First-principles data

Within DFT (PBEsol), brannerite-type zinc metavanadate in C2/m, monoclinic (under biaxial strain of +3% in the (010) plane) is found to have a hole mass (harmonic mean over directions) of 1.429 m_e, an energy relative to the unstrained cell of 4.227 meV/atom and a mean in-plane stress, positive in tension of 1.893 GPa.
CO<sub>2</sub> (carbon dioxide) in Pa-3, cubic was studied in TASK (remark: doubtful), where its mean electron mass equals 8.01 m_e.